DFT results

When the reaction OH* + aniline → NHPh* + H2O (surface group's replacement) on hydroxylated MgO(111) with 13.1 μ-OH per nm² (0.91 nm² cell) is calculated with RPBE//r2SCAN+rVV10 (remark: not checked against measurements; the product isn't quite the equation's), the reaction energy (from the separated reactants to the separated products) is 1.57 eV and the reaction energy (from the separated reactants to the adsorbed products, before desorption) is 2.29 eV.
We ran r2SCAN+rVV10 on the reaction [C3H7O]* + HfCp(NMe2)3 → NMe2* + [C3H7O]Hf(C5H5)(NMe2)2 (HfCp(NMe2)3 = (cyclopentadienyl)tris(dimethylamido)hafnium) at a full inhibitor layer of isopropanol (bound by iPrOH → C3H7O* + ½ H2; 3.8 per nm²) on bare Ru(0001) (1.57 nm² cell) (remark: not checked against measurements) and found that its reaction energy (from the separated reactants to the adsorbed products) is -0.86 eV.
We ran RPBE//r2SCAN+rVV10 on the etch step (*N)2SiF2 + HF(g) + MeOH(g) → (*N)SiF3 + *NH + CH3OH(g) (HF breaking the Si-N back bond, with MeOH as the proton's relay; once the site has reacted with 1 HF; the site also has a dative bond to *NH2) on β-Si3N4(0001) with 6.0 × 10¹⁴ NH2/cm² and 6.0 × 10¹⁴ NH/cm² (1.50 nm² cell) (remark: not checked against measurements; other bonds change too) and found that its reaction energy (from the separated reactants to the separated products, at the best site found) is -1.34 eV.
When the reaction Ru(Cp)* → Ru(cyclo[CCHCHCHCH])* + H* on Ru/Si-terminated CsCl-type RuSi(110) is calculated with r2SCAN+rVV10//rev-vdW-DF2 (remark: this method puts whole depositions too far uphill), the reaction energy (each species adsorbed separately) is 0.72 eV.
We ran r2SCAN+rVV10//rev-vdW-DF2 on the reaction HMe-amd* → Me-amd* + H* on Ir(111) (HMe-amd: N,N'-dimethylacetamidine, Me-amd: N,N'-dimethylacetamidinate) (remark: not checked against measurements) and found that its reaction energy (each species adsorbed separately) is -0.17 eV.
We ran RPBE//rev-vdW-DF2 on H2_ad → 2 H_ad on Rh(111) with a preadsorbed I layer of 6.0 atoms nm⁻² (1.01 nm² cell) (remark: not checked against measurements) and found that its reaction energy (each species adsorbed separately) is -0.33 eV.
We ran r2SCAN+rVV10//rev-vdW-DF2 on the reaction SiHCl2* → SiCl2* + H* on Mo/Si-terminated tetragonal MoSi2(110) (remark: not checked against measurements) and found that its reaction energy (each species adsorbed separately) is 0.18 eV.
When surface decomposition of SiF3I* to SiF2I* + F* on the Si termination of TiSi2(111) in the C54 phase is calculated with rev-vdW-DF2 (remark: not checked against measurements), the reaction energy (each species adsorbed separately) is -0.38 eV.
When the elementary step *SiH2Cl → *SiHCl + *H on the Ni/Si-terminated (010) facet of NiSi in the cell setting with b < a < c is calculated with rev-vdW-DF2 (remark: not checked against measurements), the reaction energy (each species adsorbed separately) is -0.67 eV.
We ran RPBE//rev-vdW-DF2 on decomposition of adsorbed Al(CH3)3 to adsorbed Al(CH3)2 and adsorbed CH3 on the W(110) surface (remark: this method puts whole depositions too far uphill) and found that its reaction energy (each species adsorbed separately) is -0.79 eV.
We ran rev-vdW-DF2 on the reaction CH3CH2I* → C2H5* + I* on Mo(110) (remark: not checked against measurements) and found that its reaction energy (each species adsorbed separately) is -2.07 eV.
We ran RPBE//rev-vdW-DF2 on SiH2Br(a) → SiHBr(a) + H(a) on the Si-terminated (112) face of the tetragonal polymorph of WSi2 (remark: not checked against measurements; the surface itself rearranges) and found that its reaction energy (each species adsorbed separately) is -0.29 eV.
We ran optB88-vdW//r2SCAN+rVV10 on the reaction [CHO2]* + HfCl4 → Cl* + [CHO2]HfCl3 at a full inhibitor layer of HCOOH (bound by HCOOH + OH* → CHO2* + H2O; 4.1 per nm²), less one molecule per cell, on non-crystalline SiO2 with 4.1 surface OH groups per square nanometer (1.45 nm² cell) (remark: not checked against measurements; one patch of a glass that a learned potential made; the slab has a lower form) and found that its reaction energy (from the separated reactants to the adsorbed products) is -0.96 eV and its reaction energy (from the separated reactants to the separated products) is 0.23 eV.
We ran rev-vdW-DF2//r2SCAN+rVV10 on the reaction Si-H* + Ru(dmbd)(CO)3 → Si-Ru(CO)3(dmbd·H)* (Ru(dmbd)(CO)3 = tricarbonyl(2,3-dimethylbutadiene)ruthenium) on Si(100)-(2×1), with one H on each dimer atom (1.18 nm² cell) (remark: not checked against measurements) and found that its reaction energy (from the separated reactants to the adsorbed products) is -0.20 eV.
When IrF6* + AlH2* → IrF5* + AlH2F* on IrAl(110) (Al/Ir termination) is calculated with optB88-vdW//rev-vdW-DF2 (remark: this method puts whole depositions too far uphill; the surface itself rearranges; a bond is so stretched that an adsorbate may be little more than its pieces), the reaction energy (each species adsorbed separately) is -3.30 eV.
When Ir(CH2CHCH2)3(ads) → Ir(CH2CHCH2)2(CH2CHCH)(ads) + H(ads) on Si-terminated IrSi(011) (axes b < a < c) is calculated with r2SCAN+rVV10//rev-vdW-DF2 (remark: this method puts whole depositions too far uphill), the reaction energy (each species adsorbed separately) is -1.40 eV.
We ran rev-vdW-DF2 on r2SCAN+rVV10 geometries on the reaction Si-CH3 + H2 → Si-H + CH4 of one molecule with one Si-CH3 bond in a-SiC:H with 42 at.% H (modeled as Si40C44H60) (lowest found in a search over such bonds) (remark: the same calculation in r2SCAN+rVV10 missed its lab check on reaction energies; the glass is a bond-switching model) and found that its reaction energy (from the free gas and the empty glass, with the by-product removed to the gas, negative if favourable) is -0.51 eV.
We ran rev-vdW-DF2//r2SCAN+rVV10 on the reaction OH* + MeSO3H → O3SMe* + H2O (surface group's replacement) on hydroxylated (0001) surface of wurtzite-type ZnO, bearing 5.6 bridging OH groups per square nanometre (1.08 nm² cell) (remark: not checked against measurements; the polar slab has an unscreened field) and found that its reaction energy (from the separated reactants to the separated products, at the best site found) is -1.52 eV.
We ran r2SCAN+rVV10//rev-vdW-DF2 on the reaction SiBrCl3* → SiBrCl2* + Cl* on Si-terminated Mo3Si(110) (remark: not checked against measurements; an adsorbed state has a lower form, perhaps behind a barrier) and found that its reaction energy (each species adsorbed separately) is -1.14 eV.
We ran r2SCAN+rVV10//rev-vdW-DF2 on the reaction SiHCl2* → SiCl2* + H* on Si-terminated ZrSi2(021) (axes c < a < b) (remark: not checked against measurements) and found that its reaction energy (each species adsorbed separately) is -0.45 eV.
We ran optB88-vdW//rev-vdW-DF2 on RhI2(ads) → RhI(ads) + I(ads) on RhAl(110) with mixed Al/Rh termination (remark: this method puts whole depositions too far uphill) and found that its reaction energy (each species adsorbed separately) is 0.25 eV.
We ran RPBE//rev-vdW-DF2 on the reaction NiO(dmap)* → NiO* + dmap* on Ni(111) (dmap: 1-dimethylamino-2-propoxide) (remark: this method puts whole depositions too far uphill) and found that its reaction energy (each species adsorbed separately) is 1.03 eV.
When the reaction FC6H4NH2 → C6H5FN* + H* (by N-H scission) on non-crystalline Al2O3 with 7.2 surface OH groups per square nanometer (1.11 nm² cell) is calculated with rev-vdW-DF2//r2SCAN+rVV10 (remark: not checked against measurements; one patch of a glass that a learned potential made; the slab has a lower form), the reaction energy (from the separated reactants to the adsorbed products) is -0.42 eV.